r2SCAN meta-GGA predicts that YTa26C27 (Fm-3m, cubic) has a rigidity modulus of 225 GPa and a Young's modulus of elasticity of 549 GPa.
r2SCAN meta-GGA gives Ba8O(O2)7 (C2/m, monoclinic) a density of 5.63 g/cm³, a signed distance to the hull of all other phases (positive above) of 3 meV per atom and a cohesive energy per atom of 4.70 eV atom⁻¹.
r2SCAN meta-GGA gives copper(I) vanadate (P-43n, cubic) a density of 5.88 g/cm³, a signed distance to the hull of all other phases (positive above) of 105 meV per atom and a cohesive energy per atom of 4.75 eV atom⁻¹.
r²SCAN+rVV10 gives FeZr6Br12 (R-3, rhombohedral) (remark: the magnetic order is undecided) a net magnetization of 0.11 μ_B/atom.
r2SCAN meta-GGA predicts that MnPt5 (Cmmm) has a net magnetization of 0.86 μ_B/atom.
r2SCAN meta-GGA gives Hf3S (Cmcm, orthorhombic) a density of 12.57 g/cm³, a signed distance to the hull of all other phases (positive above) of 94 meV per atom, a cohesive energy per atom of 6.34 eV atom⁻¹ and an electronic DOS g(E_F) of 0.56 per eV per atom.
r2SCAN meta-GGA gives Ta8Mo4AsS23 (Cm) a rigidity modulus of 26 GPa and a Young's modulus of elasticity of 64 GPa.
r2SCAN meta-GGA predicts that Sr2Bi3FeO12 (C2/m, monoclinic) (element: O, face: (0 0 1)) has an O vacancy formation energy E_vac at the surface of 0.22 eV.
HSE06 hybrid DFT predicts that La2Te2O7 (Fd-3m, cubic) has a computed minimum direct energy gap of 2.80 eV and a computed fundamental gap including spin–orbit effects of 2.33 eV.
G0W0 with the Wannier-Mott model (from r²SCAN) predicts that Ge11Se20F4 (P-4, tetragonal) (remark: with the binding by the Wannier-Mott model) has a computed G0W0+BSE optical gap of 2.71 eV and an energy of the lowest-lying direct excitonic state at the G₀W₀+BSE level of 2.71 eV.
QSGW with the vertex predicts that ZnBe2N2 (P-3m1, trigonal) has a quasiparticle band gap from QSGW including vertex corrections of 5.50 eV and a minimum vertical gap E_g,dir at the vertex-corrected QSGW level of 5.65 eV.
r²SCAN+rVV10 predicts that Cs2MgS3 (C2/m) has a net magnetization of 0.00 μ_B/atom.
r2SCAN meta-GGA predicts that Mn2FeRh4Sn (Pmmn, orthorhombic) has an average volume per atom of 14.6 Å3/atom.
r²SCAN+rVV10 gives Ge7As (P-3m1, trigonal) an enthalpy of formation of 0.02 eV atom⁻¹.
r2SCAN meta-GGA predicts that beryllium aluminate (Pmma, orthorhombic) has a density of 3.69 g/cm³ and a cohesive energy per atom of 6.31 eV atom⁻¹. Experimentally, BeAl2O4 (chrysoberyl, Pnma) has a density of 3.73 g/cm³ (from specific gravity).
the study of doping limits (r²SCAN, against HSE06's band edges) predicts that Rb2Zn3Sn2S8 (Cccm) has an n-type pinning energy below the CBM of 0.96 eV, a p-type doping limit relative to the valence band maximum of 1.48 eV and a min(n-type doping limit below CBM, p-type doping limit above VBM) of 0.96 eV.
r²SCAN+rVV10 gives the BaSrBiInSeS4 (010) surface (Cmc2_1, orthorhombic) an IP of 5.44 eV.
HSE06 hybrid DFT predicts that CsSrSb (P4/nmm, tetragonal) has a computed bandgap energy of 1.97 eV.
r²SCAN+D4 gives GaHfSe3 (R-3, rhombohedral) a density of 6.46 g/cm³ and a signed distance to the hull of all other phases (positive above) of 122 meV per atom.
r2SCAN meta-GGA gives the Gd3ScO6 (110) surface (Cmc2_1, orthorhombic) an E_surf of 0.97 J/m².
r²SCAN+D4 predicts that LiB26N26 (P-1, triclinic) has a rigidity modulus of 101 GPa and a Young's modulus of elasticity of 244 GPa.
r2SCAN meta-GGA predicts that Co4NiPt (C2) has an average volume per atom of 11.6 Å3/atom.
DFT (PBEsol) predicts that Ac3Co2Ni4B6C3 (I4/mmm, tetragonal) has an average volume per atom of 11.9 Å3/atom.
r2SCAN meta-GGA predicts that ZrNiPd2 (P6_3/mmc, hexagonal) has an average volume per atom of 15.0 Å3/atom.
r²SCAN+rVV10 gives Cu5Al25TeS39 (P1, triclinic) an average volume per atom of 20.3 Å3/atom.
r2SCAN meta-GGA predicts that the (10-11) surface of Zr2SnC MAX phase (P63/mmc) has an E_surf of 1.76 J/m².
r2SCAN meta-GGA predicts that the Mn3FeCo4Sb2 (11-26) surface (R-3m, rhombohedral) has a work function Φ of 4.20 eV.
derived from HSE06, and from a hydrogen-like model (on r²SCAN+rVV10's band mass), and from the study of a defect (r²SCAN+rVV10, against HSE06's band edges) predicts that Se-site Br (BrSe) in Hg2CdZnSe4 (I-4, tetragonal) has an E_f(ionized donor, E_F = E_CBM) of 0.36 eV.
r²SCAN+U predicts that WO2 (P42/mnm) has a net magnetization of 0.67 μ_B/atom.
r²SCAN+rVV10 predicts that the yttrium monoxide (02-21) surface (R-3m, rhombohedral) has an E_surf of 1.22 J/m².
HSE06 hybrid DFT gives AgZn2AlTe4 (I-42m, tetragonal) a computed minimum direct energy gap of 2.08 eV and a computed fundamental gap including spin–orbit effects of 1.83 eV.
r²SCAN+rVV10 predicts that silica (P2/m, monoclinic) has a net magnetization of 0.00 μ_B/atom.